PBEsol run on Mo substituting for Al at the (211) twin boundary in θ-CuAl2, one solute atom per 0.74 nm² (remark: not checked against measurements) finished: change in Griffith work of interfacial separation per solute atom (Rice-Wang, negative if embrittling), solute kept at the site where cleavage finds it = 1.64 eV
r²SCAN run on O vacancy with added Cl near the interface of Al2O3 on cation-terminated In0.5Ga0.5As(001), 0.1 Å into the In0.5Ga0.5As from interface 1, the upper cation-terminated (001) face of In0.5Ga0.5As against Al2O3 (remark: one site in one model; includes a wider rearrangement of the stack; not checked against measurements) finished: E_pass (vs. Cl2 molecules, E_F at In0.5Ga0.5As midgap, exothermic if negative) = -1.39 eV, HCl-based passivation reaction energy with 1/2 H2 by-product (negative if exothermic), Fermi energy at mid-gap of In0.5Ga0.5As = -0.42 eV
B2GP-PLYP-D3(BJ)//ωB97X-D3(BJ) run on gas-phase ion-pair formation e⁻ + LaH(NEtMe)2 → LaH(NEtMe)⁺ (rearranged) + NEtMe⁻ + e⁻ (remark: not checked against measurements) finished: thermochemical threshold at 0 K = 7.97 eV
G0W0@ωB97X-D3(BJ)//ωB97X-D3(BJ) run on gaseous Si(OH)(OtBu)3, name: tris(tert-butoxy)(hydroxy)silane finished: binding energy of occupied level 7, counted from the highest, with levels of like energy grouped = 12.5 eV, binding energy of occupied level 8, counted from the highest, with levels of like energy grouped = 12.7 eV, binding energy of occupied level 9, counted from the highest, with levels of like energy grouped = 13.0 eV, binding energy of occupied level 10, counted from the highest, with levels of like energy grouped = 13.2 eV, binding energy of occupied level 11, counted from the highest, with levels of like energy grouped = 13.5 eV, binding energy of occupied level 12, counted from the highest, with levels of like energy grouped = 13.9 eV
rev-vdW-DF2//r2SCAN+rVV10 run on fluorinated monoclinic HfO2(-111), with 18.3 F per nm², reaction Hf(Me2amd)* + F* + H(Me2amd)(g) → Hf(Me2amd)2* + HF(g) (Me2amd = N,N'-dimethylacetamidinate) at a top Hf atom (originally bonded to 6 F; already out on the surface, 6.3 Å from its lattice site), in a rebuilt form of the surface, 1.31 nm² cell (remark: not checked against measurements; includes a rearrangement of the surface; the surface has many rebuilt forms, and lower ones may exist; the surface is metastable, as it has a lower form) finished: ΔE_rxn for the ligand-uptake step = -0.63 eV
r²SCAN run on amorphous In-Ga-Zn-O (In:Ga:Zn = 2:3:1), In atom (bonded to 5 O; 3.98 Å from the defect) at an O vacancy holding two H (charge +2; as one H on metal and a hydroxyl; the missing O was bonded to 1 In and 2 Ga; nearest metals Ga at 1.8 Å, In at 2.2 Å, Ga at 2.5 Å, Ga at 3.4 Å and Ga at 3.8 Å) (remark: not checked against measurements; a learned potential made the glass; without the cell's charged background, about 0.2 eV higher per unit of positive charge; with the core hole its sign may differ) finished: initial-state contribution to the In 1s binding energy shift from the average over In atoms in the defect-free film = -0.46 eV, ΔE_B(In 1s, initial state) with respect to the same site in the defect-free cell = -0.05 eV
r²SCAN run on Ta2C (ditantalum carbide) (#164), Mg in solid solution, rich limits set by the pure elements or spontaneous vacancies, ignoring other compounds (remark: not checked against measurements) finished: activation energy for interstitial diffusion at equilibrium under Ta-rich conditions, referenced to the most stable site = 8.24 eV, activation energy for interstitial diffusion at equilibrium under C-rich conditions, referenced to the most stable site = 9.34 eV
optB88-vdW on rev-vdW-DF2 geometries run on clean β-Ga2O3(010) slab, ordered monolayer of the sulfonic acid C4H10O3S (R-SO3H → RSO3* + H*, R = butyl, H* on a surface anion) (remark: not checked against measurements; the uncoated surface has a lower, rebuilt form; a small difference, which magnifies errors) finished: ΔE per added molecule (1.46 → 2.91 molecules/nm², ΔE < 0 favorable) = -3.0 eV, ΔE per added molecule (2.91 → 4.37 molecules/nm², ΔE < 0 favorable) = -2.8 eV
HSE06 run on corundum (aluminum(III) oxide), C–Ga defect pair (C_Al–Ga_Al), in its lowest form at each charge (remark: the supercell may bias an open shell's anisotropy; not checked against measurements) finished: hydrostatic strain-induced shift in formation energy for charge state q = +2 at ΔV/V = -1.5%, with E_F at the valence band maximum = 155 meV, hydrostatic strain-induced shift in formation energy for charge state q = +2 at ΔV/V = +1.5%, with E_F at the valence band maximum = -162 meV, change in defect formation energy at -2% biaxial strain in the (001) plane for charge state +2, with the Fermi level at the VBM = 196 meV, change in defect formation energy at +2% biaxial strain in the (001) plane for charge state +2, with the Fermi level at the VBM = 135 meV, change in defect formation energy at -1% strain under uniaxial stress along [100] for charge state +2, most favorable orientation, Fermi level at the VBM = 31 meV, change in defect formation energy at +1% strain under uniaxial stress along [100] for charge state +2, most favorable orientation, Fermi level at the VBM = 12 meV
r2SCAN with HSE06 band edges run on macedonite (lead(II) titanate), substitutional Mn on the Ti site (Mn_Ti), in the growth that favours it most, with chemical potentials relative to the elements of -2.02 eV for Mn and -5.74 eV for Ti (remark: not converged with the cell's size; not checked against measurements) finished: formation energy E_f of the defect with charge +1 for a Fermi level at the top of the valence band = 0.76 eV
RPBE//rev-vdW-DF2 run on cleavage of ZrHCl3* into ZrCl3* + H* on a D0₂₃ ZrAl3(110) slab terminated by Al finished: activation energy from the adsorbed reactant = 0.61 eV
r2SCAN+rVV10 run on a 6-atom Pd cluster on TiN(111), with a full layer of F in the places of the next N, lowest form found, unreacted with the surface (remark: this method missed its lab check; rests on an intact structure that is metastable against reacting with the surface; an idealized termination) finished: cluster binding energy per atom vs. separated adatoms on the surface (positive = bound) = 1.24 eV, reaction energy for cluster(N) → cluster(N−1) + isolated adatom, all adsorbed = 1.87 eV, average binding energy per atom of the supported cluster, free-atom reference (positive = bound) = 2.34 eV, E_frag (4 + 2 atoms, fragments adsorbed) = 3.55 eV, E_frag (3 + 3 atoms, fragments adsorbed) = 3.76 eV